DFT results

PBEsol run on La/Al co-doped SrTiO₃ perovskite (1 La replacing Sr and 1 Al replacing Ti per 4 f.u.), lowest arrangement found, (001) film clamped to the lattice of SrVO3, space group P2, pseudocubic axes a ≤ b, single domain at 0 K and fixed strain (remark: the same calculation in r2SCAN+rVV10 missed its lab check; for one orientation of the dopants; r2SCAN+rVV10 missed a lab check of how strain shifts anatase's soft mode; omits the quantum motion that keeps real SrTiO3 non-polar) finished: out-of-plane polarization change ΔP_⊥ under a field of 1 MV/cm applied in the softer sense = 6.61 μC/cm², ESD (1 MV/cm, field normal to film, softer sense) = 3.22 J/cm³
LDA run on rutile TiO2 with 2 Al for Ti and 1 O vacancy in 8 formula units, lowest arrangement found, (100) film at +2% biaxial strain, space group P1, the ideal rutile cell's axes, single domain at 0 K and fixed strain (remark: the same calculation in r2SCAN+rVV10 missed its lab check; r2SCAN+rVV10 missed a lab check of how strain shifts anatase's soft mode; undoped rutile TiO2 comes out much too soft) finished: out-of-plane polarization change ΔP_⊥ under a field of 1 MV/cm applied in the softer sense = 2.56 μC/cm², ESD (1 MV/cm, field normal to film, softer sense) = 1.30 J/cm³